{"compound": "the reaction Ru(EtCp)(dmpd)* → Ru(cyclo[C(CHCH3)CHCHCHCH])(dmpd)* + H* on Ru(0001) precovered with 0.6 (EtCp) per nm²", "system": "1.59 nm² cell, dmpd: 2,4-dimethylpentadienyl", "method": "r2SCAN+rVV10//rev-vdW-DF2", "remark": "the same calculation in rev-vdW-DF2 missed its lab check on clean surfaces' barriers; any barrier to entering the layer is left out", "TS energy vs. gas-phase reactant [eV]": -1.25}
{"compound": "a-In–Ga–Zn–O with cation ratio In:Ga:Zn = 1:3:6", "system": "In atom (neighbours O at 2.06, 2.09, 2.15, 2.15 and 2.20 Å; nearest metal Zn at 2.97 Å; 5.11 Å from the defect) at an O vacancy holding one H (charge 0; as H on metal; the missing O was bonded to 1 In, 2 Ga and 1 Zn; nearest metals Ga at 1.7 Å, Ga at 1.9 Å, Zn at 1.9 Å, In at 2.6 Å and Ga at 3.2 Å)", "method": "HSE06 on r2SCAN geometries", "remark": "a learned potential made the glass; this form is never the stable one in HSE06", "s contribution to the local spin moment in the PAW sphere [electrons]": 0.002, "p component of the local spin magnetization in the PAW sphere [electrons]": 0.002, "d-orbital spin population in the atom's PAW sphere [electrons]": 0.001}
{"compound": "removal of one chlorine atom from an isolated SF₅Cl molecule to leave SF₅", "method": "r2SCAN-D4//ωB97X-D3(BJ)", "remark": "not checked against measurements", "bond cleavage energy at 0 K [eV]": 2.33}
{"compound": "Al(CH₃)I* → AlI* + CH₃* on the Al-terminated γ-TiAl (110) surface", "method": "r2SCAN+rVV10//rev-vdW-DF2", "remark": "this method puts whole depositions too far uphill; the slab's lower magnetic state isn't used", "reaction energy at infinite separation of the adsorbed species [eV]": 0.39}